Computed values

| compound | case | theory | remark | result |
|---|---|---|---|---|
| third transition state in the aqueous cleavage of the Si-N bond of Si(NH2)3-NHSiH3 (a cluster model of silicon nitride) by water (helped by F⁻) | 3 further explicit waters, etchant at 1 mol/L, associative path; at this point: H transfer | ωB97M-V/SMD//B3LYP-D4 | - | Wiberg bond order (WBO) of the silicon–nitrogen bond to the leaving group 0.42; IAO atomic charge at the Si centre 1.71 e; partial charge on the leaving nitrogen from intrinsic atomic orbital analysis -0.96 e |
| β-Si3N4(0001) with 6.0 NH2 and 6.0 NH per nm² | reaction N-H* + SiH2Cl2 → N-SiH2Cl* + HCl (first ligand exchange), 1.50 nm² cell | transition-state theory on RPBE//r2SCAN+rVV10 | r2SCAN+rVV10 missed its lab check on barriers; the products lie above the transition state; the saddle may be that of another motion | log10 of the reaction rate per free site in s⁻¹ from the gas at 1 Torr and 100 °C -12.2; log10 of the reaction rate per free site in s⁻¹ from the gas at 1 Torr and 200 °C -9.7; log10 of the reaction rate per free site in s⁻¹ from the gas at 1 Torr and 300 °C -8.0; log10 of the reaction rate per free site in s⁻¹ from the gas at 1 Torr and 400 °C -6.8 |